{"compound": "MgTi4O8", "space_group": "F-43m", "system": "wavelength: 633, thickness: 10", "method": "DFT-PBEsol", "mean absorption cross section per unit volume of a small sphere in water at wavelengths from 400 to 700 nm [μm² per μm³]": 1.3, "mean absorption cross section per unit volume of a small sphere in water at wavelengths from 700 to 1350 nm [μm² per μm³]": 19.5, "average interband ε2 from 800 to 2500 nm": 4.65}
{"compound": "Tm6Ni2Sn", "space_group": "Immm", "system": "wavelength: 633, thickness: 10", "method": "DFT-PBEsol", "mean absorption cross section per unit volume of a small sphere in water at wavelengths from 400 to 700 nm [μm² per μm³]": 17.1, "mean absorption cross section per unit volume of a small sphere in water at wavelengths from 700 to 1350 nm [μm² per μm³]": 5.3, "average interband ε2 from 800 to 2500 nm": 42.6}
{"compound": "RuNbO4", "space_group": "I41md, #109", "method": "DFT-r2SCAN", "mean absorption cross section per unit volume of a small sphere in water at wavelengths from 400 to 700 nm [μm² per μm³]": 8.1}
{"compound": "Mn2B3", "space_group": "Cmcm, #63", "method": "DFT-r2SCAN", "mean absorption cross section per unit volume of a small sphere in water at wavelengths from 400 to 700 nm [μm² per μm³]": 15.4}